Calculations on Nd4 Sb3 in I4̄3d, cubic with r2SCAN+rVV10 yield a Nd–Sb nearest-neighbor distance of 3.15 Å.